Calculated properties

When tetragonal CsTiO₂ (No. 122) is calculated with r2SCAN+U, the energy of formation is -2.5 eV per atom.
We ran r²SCAN on trigonal BaAl₂Ge₂ (No. 164) and found that its energy of formation is -0.5 eV per atom.
When KSr2Mg2P3 (R-3m) is calculated with r2SCAN+rVV10, the energy of formation is -1.0 eV per atom.
We ran r²SCAN on LuCoRuSn (F-43m) and found that its energy of formation is -0.3 eV per atom.
When cubic WSCl (No. 216) is calculated with rev-vdW-DF2, the energy of formation is -0.8 eV per atom.
We ran HSE06 on monoclinic LiPbOCl (No. 12) and found that its energy of formation is -1.5 eV per atom.
We ran PBE on SrRu2Si2 (I4/mmm) and found that its energy of formation is -0.7 eV per atom.
When tetragonal Ce₂CuAs₄ (No. 119) is calculated with PBE, the energy of formation is -0.9 eV per atom.